Computed values

Formula  Space group  System  Method  Lowest optical phonon at the zone centre (negative if imaginary) [cm⁻¹]
tetragonal CaRuFeP2  I-4m2, no. 119  -  r²SCAN  173.4
rhombohedral ordered AlP0.125As0.625Sb0.25  R3m, no. 160  -  GGA-PBEsol  32.18
orthorhombic ordered ZnSe0.125Te0.875  Pmm2, no. 25  -  Stillinger-Weber (force field)  53.98
triclinic C11H12FIN4O3  P1, no. 1  at 2 GPa  rVV10  50.02
Ca2NiPdO6  R3  -  PET-OMat-S (machine-learned potential)  179.9
orthorhombic Pd4NiCuSn2  Pmmm, no. 47  -  HSE  80.98
trigonal In2Al4As3Bi3  P3m1, no. 156  -  PET-OMAD-S+D3(BJ) (machine-learned potential)  21.22
rhombohedral CaCoF6  R-3m, no. 166  -  PET-OMat-S (machine-learned potential)  -77.12
trigonal Li7Au2  P-31m, no. 162  -  GGA-PBEsol  59.87
cubic AgAuSn  F-43m, no. 216  -  vdW-DF3-opt1  110.1
Fe4CoBi4  I4/m  -  MACE-MPA-0 (machine-learned potential)  46.70
CrRu8  I4/mmm  -  GFN1-xTB (tight binding)  117.0
rhombohedral PbCd3SeTe3  R3m, no. 160  -  PET-OMAD-S (machine-learned potential)  16.76
rhombohedral Ta2MoSi5C8  R3m, no. 160  -  PET-OMAD-S (machine-learned potential)  37.55
orthorhombic ordered Mg0.25Hg0.75Se0.5Te0.5  Cmm2, no. 35  -  PET-MAD-S 1.6 (machine-learned potential)  11.89
orthorhombic ScAgAlSn  Pmmm, no. 47  -  GGA-PBEsol  70.73